Simulation summary

* rock-salt ZnO, (001) face, t_film = 6.4 Å: HSE06@PBE electron affinity (EA) 3.98 eV [experiment: ZnO (wurtzite, P63mc): electron affinity 4.35 eV]
* Li2CaSiO4 [I-42m], (100) face, t_film = 12.6 Å: DFT-LDA (remark: doubtful: the cell may not be fully relaxed) electron affinity (EA) 3.29 eV